First-principles data

Formula	Space group	Case	Theory	Result
LaCo2B2 (lanthanum cobalt boride)	I4/mmm, no. 139	+3% strain applied along the [001] axis	GGA-PBEsol	average DOS within approximately ±0.2 eV of the Fermi level 0.464 states/eV per atom; energy relative to the unstrained structure 5.592 meV/atom; uniaxial stress (tension positive) 4.562 GPa
intermetallic VCo5Cu2	I4/mmm, no. 139	-	SevenNet-0 (machine-learned potential)	Hill shear modulus 50.37 GPa; Young's modulus (Voigt–Reuss–Hill average) 137.4 GPa; elastic stiffness c11 206.9 GPa; elastic stiffness c12 160.2 GPa; elastic stiffness c13 146.7 GPa; elastic stiffness c33 195.0 GPa